{"compound": "NbRhZn2", "space_group": "Pmmn", "method": "DFT-r2SCAN", "mean atoms-in-molecules (AIM) charge on Nb [e]": 1.18, "mean atoms-in-molecules (AIM) charge on Rh [e]": -1.11, "mean atoms-in-molecules (AIM) charge on Zn [e]": -0.03}
{"compound": "SnIrLa₂", "space_group": "Cmcm, #63", "method": "DFT-r2SCAN", "mean atoms-in-molecules (AIM) charge on La [e]": 1.36, "mean atoms-in-molecules (AIM) charge on Ir [e]": -1.83, "mean atoms-in-molecules (AIM) charge on Sn [e]": -0.89}
{"compound": "Ni₉ScLa₂", "space_group": "R-3m, #166", "method": "DFT-r2SCAN", "mean atoms-in-molecules (AIM) charge on La [e]": 1.13, "mean atoms-in-molecules (AIM) charge on Sc [e]": 1.65, "mean atoms-in-molecules (AIM) charge on Ni [e]": -0.43}
{"compound": "CoCaSi", "space_group": "P4/nmm, #129", "method": "r2SCAN+rVV10", "mean atoms-in-molecules (AIM) charge on Ca [e]": 1.28, "mean atoms-in-molecules (AIM) charge on Co [e]": -0.62, "mean atoms-in-molecules (AIM) charge on Si [e]": -0.66}
{"compound": "Y2In3", "space_group": "Fdd2", "method": "DFT-r2SCAN", "mean atoms-in-molecules (AIM) charge on Y [e]": 1.50, "mean atoms-in-molecules (AIM) charge on In [e]": -1.00}
{"compound": "Ni₇Sc₄Ge₆", "space_group": "Im-3m, #229", "method": "DFT-r2SCAN", "mean atoms-in-molecules (AIM) charge on Sc [e]": 1.59, "mean atoms-in-molecules (AIM) charge on Ni [e]": -0.47, "mean atoms-in-molecules (AIM) charge on Ge [e]": -0.51}
{"compound": "CdBe4Te5", "space_group": "I-4m2", "method": "r2SCAN+rVV10", "mean atoms-in-molecules (AIM) charge on Cd [e]": 0.57, "mean atoms-in-molecules (AIM) charge on Be [e]": 1.55, "mean atoms-in-molecules (AIM) charge on Te [e]": -1.35}
{"compound": "InNi₅Si", "space_group": "P4/mmm, #123", "method": "DFT-r2SCAN", "mean atoms-in-molecules (AIM) charge on Ni [e]": -0.23, "mean atoms-in-molecules (AIM) charge on In [e]": 0.52, "mean atoms-in-molecules (AIM) charge on Si [e]": 0.62}